{"formula": "monoclinic HfSn3O8", "sg": "No. 10", "xc": "DFT (PBE)", "volumetric mass density [g cm⁻³]": 7.250, "nearest-neighbor distance averaged over all atoms [Å]": 2.092, "unit-cell edge length a [Å]": 4.846, "b lattice parameter [Å]": 3.233, "c-axis lattice parameter [Å]": 9.688, "β (conventional cell) [degrees]": 90.21}